Calculated properties

Within PBE+D3(BJ), ZrPtS<sub>4</sub> (P2/m, monoclinic) (uniaxially strained by +3% along [010], zero transverse strain) is found to have an electron effective mass of 0.48 m_e.
Within PET-OMat-S (machine-learned potential), HgGeSeTe (P4/mmm, tetragonal) (remark: without LO-TO splitting) is found to have a highest zone-center phonon of 118 cm-1.
ordered Hf<sub>0.5</sub>Zr<sub>0.5</sub>O<sub>2</sub> (Pmmn, orthorhombic) (uniaxially strained by +1% along [100], zero transverse strain) was studied in DFT (LDA) (remark: doubtful), where its hole mass (harmonic mean over directions) equals 1.769 m_e.
Within hybrid DFT (HSE06), CuAu-I-type GaSb<sub>0.5</sub>As<sub>0.5</sub> is found to have a computed band gap of 0.68 eV. In experiments on GaSb0.5As0.5 (alloy, F-43m), the band gap is 0.81 eV.
Within GFN1-xTB (tight binding), SnGeSi (Cm) (+1.6% biaxial strain in the (001) plane, other dimensions held) is found to have an energy relative to the unstrained cell of 6.441 meV/atom and a mean in-plane stress, positive in tension of 2.393 GPa.
Within DFT-PBEsol, HfSiO4 (P2) (-2.25% uniaxial strain along [010], other dimensions held) is found to have an energy relative to the unstrained cell of 4.077 meV/atom and a uniaxial stress, positive in tension of -2.796 GPa.
Within DFT-PBE, ordered In<sub>0.5</sub>Ga<sub>0.5</sub>P<sub>0.5</sub>Sb<sub>0.5</sub> (P3m1, trigonal) is found to have a lowest optical phonon at the zone centre (negative if imaginary) of 44.61 cm⁻¹.
W<sub>2</sub>Co (Fmmm, orthorhombic) was studied in DFT (r2SCAN), where its density of states within about 0.2 eV of the Fermi level equals 0.506 states/eV per atom and its mean Fermi velocity equals 5.045 10⁵ m/s.